Ba3SnCl8 (space group I4/mmm) by r2SCAN+rVV10 shifted to the HSE06 gap => direct-transition absorption onset at α = 1 × 10⁴ cm⁻¹ 5.04 eV, computed absorption edge offset above Eg 0.28 eV, direct-transition absorption onset at α = 10 × 10⁴ cm⁻¹ 5.05 eV, direct absorption coefficient at 589 nm 0.00 per μm, ideal PCE at 0.5 μm absorber thickness (direct transitions only) 0.0 %
As2 Mg1 O8 Sn1 (space group C2/m) by r2SCAN shifted to the HSE06 gap => direct-transition absorption onset at α = 1 × 10⁴ cm⁻¹ 4.46 eV, computed absorption edge offset above Eg 0.78 eV, direct-transition absorption onset at α = 10 × 10⁴ cm⁻¹ 5.61 eV, direct absorption coefficient at 589 nm 0.00 per μm, ideal PCE at 0.5 μm absorber thickness (direct transitions only) 0.2 %
C11H13N5O4 (space group P21) by r2SCAN+rVV10 shifted to the HSE06 gap => direct-transition absorption onset at α = 1 × 10⁴ cm⁻¹ 4.67 eV, computed absorption edge offset above Eg 0.12 eV, direct-transition absorption onset at α = 10 × 10⁴ cm⁻¹ 4.72 eV, direct absorption coefficient at 589 nm 0.00 per μm, ideal PCE at 0.5 μm absorber thickness (direct transitions only) 0.0 %
layered perovskite Rb2NiF4 by r2SCAN+U shifted to the HSE06 gap => direct-transition absorption onset at α = 1 × 10⁴ cm⁻¹ 6.37 eV, computed absorption edge offset above Eg 0.12 eV, direct-transition absorption onset at α = 10 × 10⁴ cm⁻¹ 6.44 eV, direct absorption coefficient at 589 nm 0.00 per μm, ideal PCE at 0.5 μm absorber thickness (direct transitions only) 0.0 %
Cd3 F10 Tl4 (space group I4/mmm) by r2SCAN shifted to the HSE06 gap => direct-transition absorption onset at α = 1 × 10⁴ cm⁻¹ 5.02 eV, computed absorption edge offset above Eg 0.01 eV, direct-transition absorption onset at α = 10 × 10⁴ cm⁻¹ 5.49 eV, direct absorption coefficient at 589 nm 0.00 per μm, ideal PCE at 0.5 μm absorber thickness (direct transitions only) 0.0 %
Bi1 Fe2 O6 Sc1 (space group R3) by r2SCAN+U shifted to the HSE06 gap => direct-transition absorption onset at α = 1 × 10⁴ cm⁻¹ 3.21 eV, computed absorption edge offset above Eg 0.16 eV, direct-transition absorption onset at α = 10 × 10⁴ cm⁻¹ 3.33 eV, direct absorption coefficient at 589 nm 0.00 per μm, ideal PCE at 0.5 μm absorber thickness (direct transitions only) 2.6 %
Li2AgBr3 (space group Imm2) by r2SCAN+rVV10 shifted to the HSE06 gap => direct-transition absorption onset at α = 1 × 10⁴ cm⁻¹ 4.33 eV, computed absorption edge offset above Eg 0.14 eV, direct-transition absorption onset at α = 10 × 10⁴ cm⁻¹ 5.33 eV, direct absorption coefficient at 589 nm 0.00 per μm, ideal PCE at 0.5 μm absorber thickness (direct transitions only) 0.0 %
Na3NpO4(OH)2·2H2O (space group P21/c) by r2SCAN shifted to the HSE06 gap + spin-orbit coupling => direct-transition absorption onset at α = 1 × 10⁴ cm⁻¹ 3.39 eV, computed absorption edge offset above Eg 0.08 eV, direct-transition absorption onset at α = 10 × 10⁴ cm⁻¹ 4.03 eV, direct absorption coefficient at 589 nm 0.00 per μm, ideal PCE at 0.5 μm absorber thickness (direct transitions only) 1.1 %
Co1 Er2 O14 S2 Te2 (space group P-1) by r2SCAN+U shifted to the HSE06 gap (remark: 4f levels left out) => direct-transition absorption onset at α = 1 × 10⁴ cm⁻¹ 5.22 eV, computed absorption edge offset above Eg 0.45 eV, direct-transition absorption onset at α = 10 × 10⁴ cm⁻¹ 6.10 eV, direct absorption coefficient at 589 nm 0.00 per μm, ideal PCE at 0.5 μm absorber thickness (direct transitions only) 0.0 %
F8 K1 Np1 Rb2 (space group I-4m2) by r2SCAN shifted to the HSE06 gap => direct-transition absorption onset at α = 1 × 10⁴ cm⁻¹ 5.26 eV, computed absorption edge offset above Eg 1.88 eV, direct-transition absorption onset at α = 10 × 10⁴ cm⁻¹ 5.65 eV, direct absorption coefficient at 589 nm 0.00 per μm, ideal PCE at 0.5 μm absorber thickness (direct transitions only) 0.2 %
Ba3 F2 Lu2 O5 (space group I4/mmm) by r2SCAN shifted to the HSE06 gap => direct-transition absorption onset at α = 1 × 10⁴ cm⁻¹ 5.31 eV, computed absorption edge offset above Eg 0.20 eV, direct-transition absorption onset at α = 10 × 10⁴ cm⁻¹ 6.43 eV, direct absorption coefficient at 589 nm 0.00 per μm, ideal PCE at 0.5 μm absorber thickness (direct transitions only) 0.0 %
beta2-Na2ThF6 by r2SCAN shifted to the HSE06 gap => direct-transition absorption onset at α = 1 × 10⁴ cm⁻¹ 9.23 eV, computed absorption edge offset above Eg 0.16 eV, direct-transition absorption onset at α = 10 × 10⁴ cm⁻¹ 9.28 eV, direct absorption coefficient at 589 nm 0.00 per μm, ideal PCE at 0.5 μm absorber thickness (direct transitions only) 0.0 %